DFT results

Compound & Space group & Functional & Calculated bandgap energy [eV] \\
\hline
Ba$_3$SnTe$_4$ & P4/mmm & HSE06 & 1.38 \\
BiZrTaO$_6$ & P$\bar{3}$1c & HSE06 & 3.50 \\
Ba$_3$Pt$_2$InO$_9$ & P6$_3$/mmc & r2SCAN & 0.00 \\
Rb$_4$TlY$_3$O$_8$ & R$\bar{3}$m & HSE06 & 2.89 \\
Sr3Hf2VO9 & C2/m & HSE06 & 2.71 \\
Li$_2$Ba$_2$TeO$_6$ & R$\bar{3}$m & r2SCAN & 3.59 \\
Zn$_3$MnS$_4$ & Pmn2$_1$ & r2SCAN & 2.65 \\
GeSiO$_4$ & P3$_1$21 & HSE06 & 6.51 \\
Zn$_2$Ga$_3$ & P$\bar{3}$m1 & r2SCAN & 0.00 \\
La$_4$BiAs$_2$P & P2/m & HSE06 & 0.00 \\
LuYCr$_2$O$_8$ & F222 & HSE06 & 1.91 \\
PdGaF$_6$ & P$\bar{1}$ & HSE06 & 2.75 \\
KAcTe$_2$ & R$\bar{3}$m & HSE06 & 2.51 \\
Ba$_2$LaTeO$_6$ & C2/m & r2SCAN & 0.00 \\
K$_3$Y$_3$MnS$_8$ & R$\bar{3}$m & r2SCAN+rVV10 & 0.86 \\
SrCa$_2$P$_2$ & P$\bar{3}$m1 & HSE06 & 2.32 \\